crystal; symmetry; case; method; remark; result
AlN(10-10), with one F on each top Al and one H on each top N; -; "B atom (in BCl2; bonded to 2 Cl, and to F of the surface) of reacted BCl3 (split into BCl2F (with F from the slab, with no bond to the surface) and Cl (on Al)), adsorption density 1.08 nm⁻²"; PBEsol ΔSCF on r2SCAN+rVV10 geometries; "not checked against measurements; other products may be lower"; B 1s core-level shift with respect to B bound to 3 Cl atoms in gaseous BCl3 0.15 eV
HfZrO4; Pc; complex formed by substitutional tungsten on the hafnium site and substitutional carbon on the oxygen site, polar orthorhombic phase, Hf and Zr in alternate (001) planes, charge -1, spin 1/2, on the O site with 1 Hf and 2 Zr at a mean 2.11 Å, about C1 symmetry, nucleus: C with 1 W at 1.79 Å and 2 Zr at 2.15 to 2.22 Å, part of the defect, 1.79 Å from the atom with the most spin; r2SCAN on HSE06 geometries; in a test radical the isotropic part was over 25% off the all-electron value; "isotropic ¹³C hyperfine coupling constant -15.5 MHz; dipolar part of the ¹³C hyperfine interaction, (A∥ − A_iso)/2 4.42 MHz"